ordered Mg0.75Zn0.25Te in P-43m, under biaxial strain of +4.5% in the (111) plane, other dimensions fixed; DFT-PBEsol; static dielectric constant ε0 9.8
CaSnSe2 in R-3m; DFT-PBEsol (remark: doubtful); static dielectric constant ε0 34.2
Na4AuIBrCl in P2/m; r2SCAN+D4; static dielectric constant ε0 7.0
silver lanthanum molybdate (LaAgMo2O8) in I-4; DFT-PBEsol; static dielectric constant ε0 14.2
CsK2InCl6 in R3, biaxial ε∥ = -2%, (0001) plane; DFT-PBEsol; static dielectric constant ε0 5.8
MgCdZnTe3 in R3m; DFT-PBEsol (remark: doubtful); static dielectric constant ε0 10.4
Sc2InYN4 in P2/m; DFT-PBEsol (remark: doubtful); static dielectric constant ε0 53.1
ordered Mg0.5Hg0.5S in I-42d; DFT-PBEsol (remark: doubtful); static dielectric constant ε0 11.7
Cs2K2AgAuSb2 in P-1; DFT-PBEsol (remark: doubtful); static dielectric constant ε0 12.6
RbNaAuAs in Ama2; r2SCAN+D4; static dielectric constant ε0 18.2
NaCl-type strontium oxide; r2SCAN+D4; static dielectric constant ε0 16.7 [measured: static permittivity 13.3 (273 K, at 2 MHz)]
Rb2Zn2OSe2 in C2/m, +2% uniaxial strain along [100]; DFT-r2SCAN; static dielectric constant ε0 9.5
NaAsCO in R-3; DFT-r2SCAN; static dielectric constant ε0 6.1
K3Rh3TeSe5 in Cm; DFT-PBEsol (remark: doubtful); static dielectric constant ε0 15.5
Li2ClI in I-42d, +3% biaxial strain in the (001) plane; DFT-r2SCAN; static dielectric constant ε0 5.2
CaBiBO4 in C2/m; DFT-PBEsol; static dielectric constant ε0 23.1
InGa3Al2N6 in P3m1; DFT-PBEsol (remark: doubtful); static dielectric constant ε0 10.5
Al4CO4 in Cmc21, -0.5% biaxial strain in the (001) plane; DFT-r2SCAN; static dielectric constant ε0 5.9
BaGeAs2O8 in C2/m, -3% biaxial strain in the (001) plane; r2SCAN+D3(BJ)-ATM; static dielectric constant ε0 9.1
Cs3TeO4H in P-43m; AM05 (remark: doubtful); static dielectric constant ε0 7.8
barium yttrium oxide (BaY2O4) in Fd-3m; r2SCAN+D3(BJ); static dielectric constant ε0 14.4
Ca2LaTaO6 in R-3, biaxial ε∥ = +0.8%, (0001) plane; DFT-PBEsol; static dielectric constant ε0 29.7 [measured: unstrained Ca2LaTaO6 (P21/c): static permittivity 23 (ceramic, at microwave frequency)]
wolframite-type MgMoO4 in P2/c, -3.6% biaxial strain in the (001) plane; DFT-r2SCAN; static dielectric constant ε0 15.6 [measured: unstrained MgMoO4 (C2/m): static permittivity 7.07 (ceramic, microwave frequency)]
ordered Zn0.5Hg0.5O in C2/c, biaxial ε∥ = -3%, (001) plane; DFT-PBEsol (remark: doubtful); static dielectric constant ε0 14.6
MgV2S6 in C2/m, biaxial ε∥ = -1.5%, (001) plane; DFT-r2SCAN (remark: doubtful); static dielectric constant ε0 16.7
Sr2SH2 in I4/mmm; DFT-PBEsol; static dielectric constant ε0 12.7
PdP2O6 in Pmna; DFT-PBEsol; static dielectric constant ε0 5.0
In2SiGeO6 in P31m; DFT (LDA); static dielectric constant ε0 8.6
cadmium metatantalate (CdTa2O6) in Imm2; DFT-PBEsol; static dielectric constant ε0 106.9
RbKPdBr4 in Pmmm, +3.38% [001]/[100] shear strain; DFT-r2SCAN; static dielectric constant ε0 5.0
MgZnCd2Te4 in Pm; r2SCAN+D4; static dielectric constant ε0 9.5
TiSi2C3 in P3m1; DFT-r2SCAN; static dielectric constant ε0 16.0